{"formula": "non-crystalline In-Zn oxide of metal composition In:Zn = 1:1", "case": "O vacancy (charge +1; the missing O was bonded to 2 In and 1 Zn; nearest metals In at 2.0 Å, Zn at 2.1 Å, In at 2.3 Å, In at 3.1 Å and Zn at 3.8 Å)", "xc": "HSE06 on r²SCAN geometries", "remark": "not checked against measurements; a learned potential made the glass; it may ionize in a larger cell; this form is never the stable one in HSE06", "standard deviation of the full EPR spectrum due to In, Ga and H hyperfine splittings [mT]": 549.4, "square root of the second central moment of the full EPR spectrum due to In, Ga and H hyperfine interactions without the nucleus contributing most [mT]": 15.0, "unpaired-spin participation ratio relative to the cell size (about 160 atoms)": 0.030}
{"formula": "AlCp adsorbed on Al-terminated θ-CuAl2(001)", "xc": "detailed balance with unit sticking on RPBE//rev-vdW-DF2", "remark": "the same calculation in rev-vdW-DF2 missed its lab check on binding energies", "log10 k_des (s⁻¹) at 200 °C": 7.6, "log10 k_des (s⁻¹) at 300 °C": 9.0, "log10 k_des (s⁻¹) at 400 °C": 9.9}